| Crystal | Symmetry | Functional | Remark | Result |
|---|---|---|---|---|
| YAuO₂ | R3̄m, no. 166 | DFT-PBEsol | doubtful: two programs disagree under PBEsol | refractive index at 193 nm 2.133 |
| InSb₂O₄Br | P4/mmm, no. 123 | DFT-PBEsol | - | refractive index at 193 nm 1.398; extinction coefficient k at 193 nm 1.900; directionally averaged long-wavelength refractive index 2.595 |
| BaHgF₄ | P4/mmm, no. 123 | DFT-PBEsol | - | refractive index at 193 nm 1.491; directionally averaged long-wavelength refractive index 1.736; linear birefringence (e-ray index minus o-ray index) -0.030 |
| CsKMgSe₂ | I4̄m2, no. 119 | DFT-PBEsol | - | refractive index at 193 nm 1.431; extinction coefficient k at 193 nm 1.286; directionally averaged long-wavelength refractive index 2.129 |
| MgHfIrAl | F4̄3m, no. 216 | DFT-PBEsol | - | refractive index at 193 nm 1.596; extinction coefficient k at 193 nm 2.814; directionally averaged long-wavelength refractive index 4.247; linear birefringence (e-ray index minus o-ray index) 0.000 |